First-principles data

orthorhombic Mo3V2Ta3 (010) (space group Immm, #71), film 11.2 angstroms in thickness; r2SCAN+SOC (remark: doubtful: it includes the strain energy of another functional's geometry); surface energy 2.82 J/m2
Ge2Si2C (space group Imm2), (100) surface, 5.4 Å film; r2SCAN+rVV10 (remark: doubtful: the cells may differ in a second way, such as a distortion that only some of them made, so their differences needn't come from the stated change); work function 4.82 eV